DFT results

Crystal & Space group & Case & Functional & Remark & Result \\
\hline
near-interface Si dangling bond (back bonds: 2 Si, 1 O) in HfSiO4 on Si(001) & - & 0.7 Å into the Si from interface 1, the upper (001) face of Si against HfSiO4, total charge 0, reaction: Si• + H2 → Si-H + H & HISS & one path at one site in one model; the same calculation in HSE06 missed its lab check & reaction energy from isolated reactants to isolated products 0.91 eV \\
hydroxylated m-HfO2(-111) with 2.3 terminal and 2.3 bridging OH groups per nm² & - & gain peak (mostly the antisymmetric C-H stretch of CH3 bonded to In; the lower in wavenumber of 2 such) in the infrared difference spectrum (after less before, reacting groups only, field normal to the surface, 20 cm-1 line width) of the step O-H* + InMe3 → O-InMe2* + CH4, cell area 1.3 nm² & r2SCAN+rVV10 & such values missed their lab check in r2SCAN+rVV10; noisy force constants; the product may have lower forms & harmonic vibrational wavenumber ν̃ 3086 cm^-1 \\
wurtzite zinc oxide & #186 & nitrogen interstitial defect (N_i), q = +1, S = 2/2, without phonon–carrier scattering, orientational average & HSE06 (partly with r2SCAN force constants) + T-matrix and Boltzmann transport & the same calculation in r2SCAN missed its lab check on dopants that give free carriers; the defect's scattering is probably a little low; leaves out scattering by the defect's spin or reorientation; from a small supercell, whose images affect the defect strongly & lattice contribution to the thermal conductivity at 300 K with 1 × 10¹⁷ defects per cm³ 54.1 W m-1 K-1; lattice component of the thermal conductivity at 300 K with 1 × 10¹⁸ defects per cm³ 53.9 W m-1 K-1; phonon contribution to the thermal conductivity at 300 K with 1 × 10¹⁹ defects per cm³ 51.8 W m-1 K-1; lattice thermal conductivity κL (300 K, 1e20 defects/cm³) 40.5 W m-1 K-1; lattice thermal conductivity (LTC) with 1 × 10^21 defects/cm^3 at T = 300 K 20.6 W m-1 K-1 \\
CHCHCC(O)CH2CH2CC(a) → CCHCC(O)CH2CH2CC(a) + H(a) on the Ir(100) facet & - & - & r2SCAN+rVV10//rev-vdW-DF2 & the same calculation in rev-vdW-DF2 missed its lab check & activation energy from the adsorbed reactant 1.36 eV \\
a-In–Ga–Zn–O with cation ratio In:Ga:Zn = 4:2:3 & - & O atom (bonded to 2 In, 1 Ga and 1 Zn; 2.66 Å from the defect) at an O vacancy with one H 3.4 Å away (charge -1; as H on metal; the missing O was bonded to 1 In, 1 Ga and 2 Zn; the metals nearest to the vacant site are In at 1.4 Å, In at 2.1 Å, In at 2.1 Å, Zn at 3.0 Å and Ga at 3.4 Å) & HSE06 on r2SCAN geometries & such values missed their lab check; a learned potential made the glass; metals trap two of the electrons, and in HSE06 such forms are almost never as stable as charge +1 & electric quadrupole coupling constant C_Q of the O-17 nucleus 2.23 MHz \\
an O vacancy near the interface of SiO2 on Si0.75Ge0.25(110) strained to Si & - & 0.1 Å into the Si0.75Ge0.25 from interface 1, total charge 0, reaction: Si-Si + H2O → Si-OH + H-Si & r2SCAN + transition-state theory with a kT/h prefactor & one path at one site in one model; an end point may not be fully relaxed; not checked against measurements & log10 kf (kf in s⁻¹, ZPE-corrected) at 125 °C -4.6; log10 kf (kf in s⁻¹, ZPE-corrected) at 400 °C 2.8; log10(k_rev/s⁻¹) with zero-point energy correction at 125 °C -11.9; log10(k_rev/s⁻¹) with zero-point energy correction at 400 °C -1.6 \\
bare Mo(110) & - & ordered monolayer of the thiol C7H8S (R-SH → RS* + ½ H2, R = benzyl), 4.09 molecules per nm², 2 per cell & optB88-vdW on rev-vdW-DF2 geometries & not checked against measurements; noisy by about 0.05 eV & work function of the unfunctionalized surface 4.85 eV \\
silicon & #227 & Si-site Pb impurity at the 90-degree Shockley partial dislocation, Burgers vector 1/6⟨112⟩, line along ⟨110⟩, glide plane (111), core structure: glide set, with the single-period reconstruction, one defect per 15.4 Å of line & HSE06 on r2SCAN geometries & the same calculation in r2SCAN missed its lab check & defect–dislocation interaction energy, attraction counted as positive, Fermi energy 0.1 eV above the valence band edge 0.60 eV; defect–dislocation interaction energy, attraction counted as positive, Fermi energy 0.98 eV above the valence band edge 0.60 eV \\
Pca2_1 Hf0.5Zr0.5O2:Mg with 3.12% Mg on the cation sublattice and 1.56% compensating plus 1.56% uncompensated V_O on the O sublattice & - & 0 GPa, Zr16Hf15MgO62 quasirandom supercell, single configuration, single domain, 1-axis on the long axis, 3-axis on the polarization vector as defined from cubic fluorite & r2SCAN+rVV10 & not checked against measurements & piezoelectric coefficient d33 -2.1 pm/V; piezoelectric coefficient d31 -1.4 pm/V; piezoelectric coefficient d32 -2.3 pm/V; piezoelectric coefficient d15 -0.6 pm/V; piezoelectric coefficient d24 10.9 pm/V; d33,f of a substrate-clamped film along the c axis -3.24 pm/V \\
amorphous InGa3Zn2O8 with an amorphous Al2O3 overlayer & - & O atom (bonded to 2 Al at 1.74 to 1.82 Å and 1 Ga at 1.83 Å; 4.8 Å from the defect's centre; 0.2 Å into the amorphous Al2O3 from the interface) at an O vacancy (charge 0; 0.2 Å into the amorphous InGa3Zn2O8 from the interface) in a stack & r2SCAN ΔSCF on HSE06 geometries & atoms' shifts narrowly missed their lab check; one small model of the interface & O 1s core-level shift relative to the same atom in the defect-free structure 0.28 eV \\
diamond-cubic germanium & - & substitutional ruthenium atom (Ru_Ge), at the measured lattice, charge -1, spin 1/2, about C3v symmetry, nucleus: Ge with 4 Ge at 2.44 to 2.45 Å, 6.1 Å from the atom with the most spin, mean of 3 alike & HSE06 hybrid DFT & sensitive to the k-mesh; rough, as it's sensitive to the k-mesh; the isotropic part lacks core polarization & isotropic component of the germanium-73 hyperfine tensor -21.9 MHz; ⁷³Ge dipolar hyperfine constant T (A∥ = a_iso + 2T) -0.56 MHz \\
aluminum nitride & #186 & Al-site Ge at an a+c mixed threading dislocation (TMD), b = 1/3⟨11-23⟩, line direction [0001], slip plane (1-100), lowest-energy core found, one defect every 10.0 Å along the line & HSE06 on r2SCAN geometries & the same calculation in r2SCAN missed its lab check in Si; may not be converged with the cell's size & binding energy to the dislocation in charge state +1 (positive = attractive) 0.51 eV; binding energy to the dislocation in charge state -1 (positive = attractive) 4.03 eV \\